Simulation summary

| crystal | space group | method | calculated min. direct gap [eV] |
|---|---|---|---|
| Ba$_3$Cl$_2$Lu$_2$O$_5$ | I4/mmm | HSE06 | 5.14 |